DFT results

* YRu3Si2 in Cccm: r2SCAN+rVV10 formation energy per atom -0.71 eV atom⁻¹
* ZrI2 in P6_3/mmc: HSE06, on the structure from r2SCAN+D4 high-frequency dielectric constant (HSE06) 11.03